Computed values

Sr2CoNbO6 [No. 225] was studied in DFT-HSE06, where its theoretical Eg^dir equals 3.693 eV.

C4H7I2NTe2 [No. 9] (uniaxial strain ∥ [001]: +1.2%) was studied in DFT-HSE06, where its theoretical Eg^dir equals 2.802 eV, its hole effective mass (harmonic mean over directions) equals 3.441 m_e, its E_strain equals 0.059 meV/atom and its uniaxial stress (tension positive) equals 0.046 GPa.

Within DFT-PBEsol, BaTa2S6 [No. 12] ((100) in-plane biaxial strain of +2%) is found to have a theoretical Eg^dir of 1.153 eV.

Al6As5Sb [No. 156] was studied in DFT (LDA), where its theoretical Eg^dir equals 0.836 eV.

Within MN15, Mo3Se4Te2 [No. 156] (pressure: 3 GPa) is found to have a theoretical Eg^dir of 2.454 eV.

C18H14N2S4 [P21/c] was studied in mTASK, where its theoretical Eg^dir equals 2.879 eV.

AgBiS2 [No. 160] was studied in evGW@r2SCAN, where its theoretical Eg^dir equals 2.586 eV.

Within DFT-r2SCAN, a two-dimensional crystal of ZrS2 (lattice fixed to that of SnS2) is found to have a theoretical Eg^dir of 2.029 eV.

Within GLLB-SC, CaZrSe3 [No. 62] (lattice fixed to that of SrZrSe3) is found to have a theoretical Eg^dir of 1.384 eV.

orthorhombic KNbO3 (under +4.5% shear between [001] and [100]) was studied in DFT-HSE06 (remark: doubtful: the cells may differ in a second way, such as a distortion that only some of them made, so their differences needn't come from the stated change), where its theoretical Eg^dir equals 4.641 eV.

cubic Na3SbSe4 was studied in DFT (LDA), where its theoretical Eg^dir equals 0.760 eV.

Within DFT-r2SCAN, ordered Cs0.5K0.5IO3 [No. 6] ((001) biaxial strain, ε∥ = +1.5%, ε⊥ = 0) is found to have a theoretical Eg^dir of 3.319 eV.